DFT results

Compound	Space group	Functional	Result
NiTiTeO6	P-31c, no. 163	r²SCAN+U	density 5.56 g/cm³; energy above competing phases 56 meV/atom
Pt5Cu	Cmmm, no. 65	r²SCAN	bulk modulus 255 GPa
MgTeO4	P21/c, no. 14	HSE	volume 11.1 Å³/atom
ZrMoAl6	P4/mmm	r²SCAN+rVV10	density 4.54 g/cm³; energy above competing phases 27 meV/atom; cohesive energy 4.71 eV/atom; states at Fermi level 0.29 per eV per atom